Calculations on GeNb3S6 in P63/mcm (r2SCAN structure) with GGA-PBEsol yield a ρλ along the a axis at constant λ of 24.1 ×10⁻¹⁶ Ω m², a product of bulk resistivity and electron mean free path for current along c, with constant mean free path of 261 ×10⁻¹⁶ Ω m² and a ρ·λ (constant-MFP model, with ρ taken as 3/Tr σ) of 34.6 ×10⁻¹⁶ Ω m².

With B2GP-PLYP-D3(BJ)//ωB97X-D3(BJ), we obtain for the gas-phase ion-pair formation e⁻ + MoO(Me-amd)2 → Mo(Me-amd)2⁺ + O⁻ + e⁻ (Me-amd: N,N'-dimethylacetamidinato) (remark: not checked against measurements) a thermochemical threshold at 0 K of 11.24 eV.

Calculations on an In atom (bonded to 5 O; 3.43 Å from the defect) at interstitial H (charge -1; as H on metal; nearest metals Zn at 1.7 Å, Ga at 1.7 Å, Ga at 3.1 Å, In at 3.4 Å and In at 3.4 Å) in amorphous InGaZnO₄ (a-InGaZnO₄) with LAK on r2SCAN geometries (remark: such values missed their lab check, which had only other elements; a learned potential made the glass; usually not the lowest form at this charge; includes a lasting rearrangement of the glass) yield a ¹¹⁵In quadrupolar coupling constant C_Q of 248 MHz.

With HISS, we obtain for near-interface oxygen vacancy in a-ZrO₂/a-Al₂O₃ (0.1 Å into the amorphous Al2O3 from interface 1, total charge +1, reaction: H in the O vacancy → the vacancy + H on a nearby anion) (remark: one path at one site in one model; not checked against measurements) a forward activation energy of 2.30 eV, an activation energy of the reverse reaction of 0.17 eV and a reaction energy, ΔE of 2.13 eV.

With HSE06, we obtain for F on O's site in HfZrO4 in Pc (polar orthorhombic phase, Hf and Zr in alternate (001) planes, charge 0, spin 1/2, on the O site with 1 Hf and 2 Zr at a mean 2.11 Å, about C1 symmetry, nucleus: Zr with 6 O at 2.11 to 2.39 Å and 1 F at 2.20 Å, with the most spin) a Voronoi spin population of the atom of 0.468 electrons, an atomic s spin population ρ_s (PAW sphere) of 0.040 electrons, a p-orbital spin population in the atom's PAW sphere of -0.001 electrons, an integrated d spin density inside the atomic PAW sphere of 0.357 electrons and a N_f↑ − N_f↓ in the atom's PAW sphere of 0.001 electrons.

Calculations on HfO₂ (polar orthorhombic Pca2₁) doped with Gd on 12.5% of the cation sublattice and charge-balanced by vacancies on 3.12% of O sites ((111)-oriented film, ε = +2% (biaxial), one Hf₂₈Gd₄O₆₂ special quasirandom structure, monodomain, x1 along the long cell axis, x3 along P referenced to fluorite) with LDA (remark: not checked against measurements; the polar phase is strongly distorted) yield a piezoelectric stress constant e31 of -0.08 C/m2, a piezoelectric stress constant e32 of -1.15 C/m2, a piezoelectric stress constant e15 of 0.11 C/m2 and a piezoelectric stress constant e24 of 1.04 C/m2.

Calculations on the Au(Si) defect in 4H-carborundum (Si_h site, net magnetic moment 2 μB when the charge is +1 and 3 μB when it is 0) with DD-r2SCAN (remark: such values missed their lab check) yield a full width at half maximum of the emission band at 0 K for electron capture at charge +1 of 0.33 eV.

With r²SCAN, we obtain for Hf-doped wurtzite Al₀.₆₇Sc₀.₃₃N with Hf on 12.5% of cation sites and charge-compensating vacancies on 4.17% of cation sites (zero stress, single Al₂₄Sc₁₆Hf₆N₄₈ SQS, monodomain state) (remark: not checked against measurements) an elastic tensor component C11 of 272 GPa, an elastic tensor component C12 of 156 GPa, an elastic tensor component C13 of 130 GPa, an elastic tensor component C33 of 171 GPa and an elastic tensor component C44 of 110 GPa.